We ran r²SCAN on Co1 P1 Pd1 (P4/nmm) (structure optimized with r2SCAN) and found that its product ρλ of resistivity and mean free path (constant mean free path, along a) is 32.5 ×10⁻¹⁶ Ω m², its product ρλ of resistivity and mean free path (constant mean free path, along c) is 32.8 ×10⁻¹⁶ Ω m² and its product ρλ of resistivity and mean free path (constant mean free path, from the conductivity's mean over directions) is 32.6 ×10⁻¹⁶ Ω m².
When B2 HfRu (Pm$\bar{3}$m) (structure optimized with r2SCAN) is calculated with r2SCAN with spin–orbit coupling, the product ρλ of resistivity and mean free path (constant mean free path) is 23.9 ×10⁻¹⁶ Ω m².
We ran r²SCAN on Ge1 Ni1 Ti1 (Pnma) (at the r2SCAN equilibrium geometry, lattice constants ordered b < a < c) and found that its product ρλ of resistivity and mean free path (constant mean free path, along a) is 189 ×10⁻¹⁶ Ω m², its product ρλ of resistivity and mean free path (constant mean free path, along b) is 82.3 ×10⁻¹⁶ Ω m², its product ρλ of resistivity and mean free path (constant mean free path, along c) is 134 ×10⁻¹⁶ Ω m² and its product ρλ of resistivity and mean free path (constant mean free path, from the conductivity's mean over directions) is 121 ×10⁻¹⁶ Ω m².
We ran HSE on D022 Al$_3$V (D0₂₂ phase) (remark: not checked against measurements) and found that its product ρλ of resistivity and mean free path (constant mean free path, along a) is 199 ×10⁻¹⁶ Ω m², its product ρλ of resistivity and mean free path (constant mean free path, along c) is 111 ×10⁻¹⁶ Ω m² and its product ρλ of resistivity and mean free path (constant mean free path, averaged over directions) is 158 ×10⁻¹⁶ Ω m².
We ran LAK on In11 Sr3 (Immm) (crystal structure from r²SCAN, cell edges a, b, c in order of increasing length) and found that its product ρλ of resistivity and mean free path (constant mean free path, along a) is 18.2 ×10⁻¹⁶ Ω m², its product ρλ of resistivity and mean free path (constant mean free path, along b) is 25.8 ×10⁻¹⁶ Ω m², its product ρλ of resistivity and mean free path (constant mean free path, along c) is 19.3 ×10⁻¹⁶ Ω m² and its product ρλ of resistivity and mean free path (constant mean free path, from the conductivity's mean over directions) is 20.6 ×10⁻¹⁶ Ω m².
When Pt1 Si1 Zr1 (Pnma) (at the r2SCAN equilibrium geometry, lattice constants ordered b < a < c) is calculated with r2SCAN with spin–orbit coupling (remark: its Fermi surface is small, so slight doping could change this greatly), the product ρλ of resistivity and mean free path (constant mean free path, along a) is 193 ×10⁻¹⁶ Ω m², the product ρλ of resistivity and mean free path (constant mean free path, along b) is 111 ×10⁻¹⁶ Ω m², the product ρλ of resistivity and mean free path (constant mean free path, along c) is 179 ×10⁻¹⁶ Ω m² and the product ρλ of resistivity and mean free path (constant mean free path, from the conductivity's mean over directions) is 152 ×10⁻¹⁶ Ω m².
We ran GGA-PBEsol on P4 Ru6 Sc1 (P$\bar{6}$m2) (structure optimized with r2SCAN) and found that its product ρλ of resistivity and mean free path (constant mean free path, along a) is 41.5 ×10⁻¹⁶ Ω m², its product ρλ of resistivity and mean free path (constant mean free path, along c) is 9.84 ×10⁻¹⁶ Ω m² and its product ρλ of resistivity and mean free path (constant mean free path, from the conductivity's mean over directions) is 20.0 ×10⁻¹⁶ Ω m².
When Pd1 Sn1 (Pnma) (at the r2SCAN equilibrium geometry, lattice constants ordered b < a < c) is calculated with r2SCAN with spin–orbit coupling, the product ρλ of resistivity and mean free path (constant mean free path, along a) is 15.3 ×10⁻¹⁶ Ω m², the product ρλ of resistivity and mean free path (constant mean free path, along b) is 15.8 ×10⁻¹⁶ Ω m², the product ρλ of resistivity and mean free path (constant mean free path, along c) is 20.7 ×10⁻¹⁶ Ω m² and the product ρλ of resistivity and mean free path (constant mean free path, from the conductivity's mean over directions) is 17.0 ×10⁻¹⁶ Ω m².
We ran r2SCAN with spin–orbit coupling on Mg2 Pd1 Sr1 (Cmcm) (r2SCAN cell and atomic positions, with b > c > a) and found that its product ρλ of resistivity and mean free path (constant mean free path, along a) is 15.3 ×10⁻¹⁶ Ω m², its product ρλ of resistivity and mean free path (constant mean free path, along b) is 25.8 ×10⁻¹⁶ Ω m², its product ρλ of resistivity and mean free path (constant mean free path, along c) is 11.9 ×10⁻¹⁶ Ω m² and its product ρλ of resistivity and mean free path (constant mean free path, from the conductivity's mean over directions) is 15.9 ×10⁻¹⁶ Ω m².
When rutile PtO$_2$ (structure optimized with r2SCAN) is calculated with r2SCAN with spin–orbit coupling (remark: it has a gap, or nearly one, in some functional, so may be no metal; the lattice has imaginary phonons at 295 K in one or more functionals), the product ρλ of resistivity and mean free path (constant mean free path, along a) is 51.1 ×10⁻¹⁶ Ω m², the product ρλ of resistivity and mean free path (constant mean free path, along c) is 54.4 ×10⁻¹⁶ Ω m² and the product ρλ of resistivity and mean free path (constant mean free path, from the conductivity's mean over directions) is 52.1 ×10⁻¹⁶ Ω m².
We ran GGA-PBEsol on TiCr2 (Fd-3m) (r2SCAN structure) and found that its product ρλ of resistivity and mean free path (constant mean free path) is 12.4 ×10⁻¹⁶ Ω m².
We ran r2SCAN with spin–orbit coupling on Cu2 Ga1 Sr1 (R$\bar{3}$m) (structure optimized with r2SCAN) and found that its product ρλ of resistivity and mean free path (constant mean free path, along a) is 8.98 ×10⁻¹⁶ Ω m², its product ρλ of resistivity and mean free path (constant mean free path, along c) is 48.3 ×10⁻¹⁶ Ω m² and its product ρλ of resistivity and mean free path (constant mean free path, from the conductivity's mean over directions) is 12.3 ×10⁻¹⁶ Ω m².
When Pt5P2 (C2/c) (r2SCAN structure, axes b < c < a) is calculated with r²SCAN, the product ρλ of resistivity and mean free path (constant mean free path, from the conductivity's mean over directions) is 17.7 ×10⁻¹⁶ Ω m².
We ran LAK on In2 Li1 Pd1 (Fm$\bar{3}$m) (remark: not checked against measurements) and found that its product ρλ of resistivity and mean free path (constant mean free path) is 12.5 ×10⁻¹⁶ Ω m².
We ran r2SCAN with spin–orbit coupling on Zr2Ni3Si4 (Cmce) (r2SCAN structure, axes a < c < b) and found that its product ρλ of resistivity and mean free path (constant mean free path, along a) is 14.9 ×10⁻¹⁶ Ω m², its product ρλ of resistivity and mean free path (constant mean free path, along b) is 37.5 ×10⁻¹⁶ Ω m², its product ρλ of resistivity and mean free path (constant mean free path, along c) is 19.7 ×10⁻¹⁶ Ω m² and its product ρλ of resistivity and mean free path (constant mean free path, from the conductivity's mean over directions) is 20.8 ×10⁻¹⁶ Ω m².
We ran r2SCAN with spin–orbit coupling on bcc Li (remark: not checked against measurements) and found that its product ρλ of resistivity and mean free path (constant mean free path) is 9.66 ×10⁻¹⁶ Ω m².
When Pb2 Pd1 (I4/mcm) (structure optimized with r2SCAN) is calculated with r2SCAN with spin–orbit coupling, the product ρλ of resistivity and mean free path (constant mean free path, along a) is 13.5 ×10⁻¹⁶ Ω m², the product ρλ of resistivity and mean free path (constant mean free path, along c) is 16.1 ×10⁻¹⁶ Ω m² and the product ρλ of resistivity and mean free path (constant mean free path, from the conductivity's mean over directions) is 14.3 ×10⁻¹⁶ Ω m².
We ran r2SCAN with spin–orbit coupling on Rh3InPbS2 (R-3m) (r2SCAN structure) and found that its product ρλ of resistivity and mean free path (constant mean free path, along a) is 40.7 ×10⁻¹⁶ Ω m², its product ρλ of resistivity and mean free path (constant mean free path, along c) is 128 ×10⁻¹⁶ Ω m² and its product ρλ of resistivity and mean free path (constant mean free path, from the conductivity's mean over directions) is 52.6 ×10⁻¹⁶ Ω m².
When Ni1 Sb1 Zn1 (F$\bar{4}$3m) is calculated with HSE (remark: not checked against measurements), the product ρλ of resistivity and mean free path (constant mean free path) is 9.88 ×10⁻¹⁶ Ω m².
When La2Rh3Si5 (Ibam) (r2SCAN structure, axes c < a < b) is calculated with LAK, the product ρλ of resistivity and mean free path (constant mean free path, along a) is 35.5 ×10⁻¹⁶ Ω m², the product ρλ of resistivity and mean free path (constant mean free path, along b) is 25.1 ×10⁻¹⁶ Ω m², the product ρλ of resistivity and mean free path (constant mean free path, along c) is 19.9 ×10⁻¹⁶ Ω m² and the product ρλ of resistivity and mean free path (constant mean free path, from the conductivity's mean over directions) is 25.4 ×10⁻¹⁶ Ω m².
When Nb1 Ni1 P1 (Pnma) (at the r2SCAN equilibrium geometry, lattice constants ordered b < a < c) is calculated with LAK, the product ρλ of resistivity and mean free path (constant mean free path, along a) is 42.6 ×10⁻¹⁶ Ω m², the product ρλ of resistivity and mean free path (constant mean free path, along b) is 43.7 ×10⁻¹⁶ Ω m², the product ρλ of resistivity and mean free path (constant mean free path, along c) is 38.3 ×10⁻¹⁶ Ω m² and the product ρλ of resistivity and mean free path (constant mean free path, from the conductivity's mean over directions) is 41.4 ×10⁻¹⁶ Ω m².
When NiAs-type IrSn (structure optimized with r2SCAN) is calculated with HSE, the product ρλ of resistivity and mean free path (constant mean free path, along a) is 9.97 ×10⁻¹⁶ Ω m², the product ρλ of resistivity and mean free path (constant mean free path, along c) is 15.8 ×10⁻¹⁶ Ω m² and the product ρλ of resistivity and mean free path (constant mean free path, from the conductivity's mean over directions) is 11.4 ×10⁻¹⁶ Ω m².
When Ge1 Lu1 Pd2 (Pnma) (r²SCAN geometry, cell setting with c < b < a) is calculated with r²SCAN, the product ρλ of resistivity and mean free path (constant mean free path, along a) is 41.3 ×10⁻¹⁶ Ω m², the product ρλ of resistivity and mean free path (constant mean free path, along b) is 21.7 ×10⁻¹⁶ Ω m², the product ρλ of resistivity and mean free path (constant mean free path, along c) is 43.2 ×10⁻¹⁶ Ω m² and the product ρλ of resistivity and mean free path (constant mean free path, from the conductivity's mean over directions) is 32.1 ×10⁻¹⁶ Ω m².
We ran r2SCAN with spin–orbit coupling on C1 Nb2 (Pnma) (structure optimized with r2SCAN, axes chosen so that a > c > b) and found that its product ρλ of resistivity and mean free path (constant mean free path, along a) is 46.4 ×10⁻¹⁶ Ω m², its product ρλ of resistivity and mean free path (constant mean free path, along b) is 47.0 ×10⁻¹⁶ Ω m², its product ρλ of resistivity and mean free path (constant mean free path, along c) is 32.8 ×10⁻¹⁶ Ω m² and its product ρλ of resistivity and mean free path (constant mean free path, from the conductivity's mean over directions) is 40.9 ×10⁻¹⁶ Ω m².
When Ca1 N1 Ni1 (P4$_2$/mmc) is calculated with HSE (remark: not checked against measurements; this method has a lower state, which isn't used), the product ρλ of resistivity and mean free path (constant mean free path, along a) is 9.25 ×10⁻¹⁶ Ω m², the product ρλ of resistivity and mean free path (constant mean free path, along c) is 542 ×10⁻¹⁶ Ω m² and the product ρλ of resistivity and mean free path (constant mean free path, averaged over directions) is 13.8 ×10⁻¹⁶ Ω m².
We ran r²SCAN on SrPdAs (P63/mmc) (r2SCAN structure) and found that its product ρλ of resistivity and mean free path (constant mean free path, along a) is 11.8 ×10⁻¹⁶ Ω m², its product ρλ of resistivity and mean free path (constant mean free path, along c) is 89.1 ×10⁻¹⁶ Ω m² and its product ρλ of resistivity and mean free path (constant mean free path, from the conductivity's mean over directions) is 16.6 ×10⁻¹⁶ Ω m².
When Bi5 La3 Ti1 (P6$_3$/mcm) (structure optimized with r2SCAN) is calculated with GGA-PBEsol (remark: without dispersion, so weakly bound layers or chains may lie too far apart), the product ρλ of resistivity and mean free path (constant mean free path, along a) is 67.0 ×10⁻¹⁶ Ω m², the product ρλ of resistivity and mean free path (constant mean free path, along c) is 19.3 ×10⁻¹⁶ Ω m² and the product ρλ of resistivity and mean free path (constant mean free path, from the conductivity's mean over directions) is 36.8 ×10⁻¹⁶ Ω m².
When Cu2HfIn (Fm-3m) is calculated with TASK (remark: not checked against measurements), the product ρλ of resistivity and mean free path (constant mean free path) is 12.6 ×10⁻¹⁶ Ω m².
We ran GGA-PBEsol on Sc2RuIn (P4/mmm) (remark: not checked against measurements) and found that its product ρλ of resistivity and mean free path (constant mean free path, along a) is 21.5 ×10⁻¹⁶ Ω m², its product ρλ of resistivity and mean free path (constant mean free path, along c) is 11.8 ×10⁻¹⁶ Ω m² and its product ρλ of resistivity and mean free path (constant mean free path, averaged over directions) is 16.9 ×10⁻¹⁶ Ω m².
When Lu1 Os2 Si2 (I4/mmm) is calculated with r²SCAN (remark: not checked against measurements), the product ρλ of resistivity and mean free path (constant mean free path, along a) is 13.4 ×10⁻¹⁶ Ω m², the product ρλ of resistivity and mean free path (constant mean free path, along c) is 9.64 ×10⁻¹⁶ Ω m² and the product ρλ of resistivity and mean free path (constant mean free path, averaged over directions) is 11.8 ×10⁻¹⁶ Ω m².
When In1 S2 Ta1 (P6$_3$/mmc) (structure optimized with r2SCAN) is calculated with GGA-PBEsol (remark: without dispersion, so weakly bound layers or chains may lie too far apart), the product ρλ of resistivity and mean free path (constant mean free path, along a) is 19.4 ×10⁻¹⁶ Ω m², the product ρλ of resistivity and mean free path (constant mean free path, along c) is 35.3 ×10⁻¹⁶ Ω m² and the product ρλ of resistivity and mean free path (constant mean free path, from the conductivity's mean over directions) is 22.8 ×10⁻¹⁶ Ω m².
When fluorite-type AuIn$_2$ is calculated with r²SCAN (remark: not checked against measurements), the product ρλ of resistivity and mean free path (constant mean free path) is 11.1 ×10⁻¹⁶ Ω m².